Computed values

* Ga6P4AsSb (Cm): revPBE (remark: doubtful: the gap is so narrow that the bands may be inverted) effective mass of electrons 0.07 m₀